[B3LYP-D4/C-PCM] second transition state of In-P bond breaking during aqueous etching of InP with HBr (modeled by the In(OH)2(H2O)-PH2 cluster), 3 further explicit waters, etchant at 1 mol/L, its parts already together, a path on which the metal first binds the new group; at this point: 3 H transfers: d(In–P) for the bond to the leaving group = 2.537 Å, absolute value of the imaginary frequency = 1128 cm-1